With transition-state theory on r²SCAN+rVV10, we obtain for bis(cyclopentadienyl)ruthenium adsorbed on Si-H-terminated α-cristobalite SiO2(101) (4.9 groups/nm²) (10 Pa gas pressure, 1.63 nm² cell) (remark: not checked against measurements) a log10 of the equilibrium fractional coverage by the intact molecule, ignoring reactions (250 °C) of -8.6.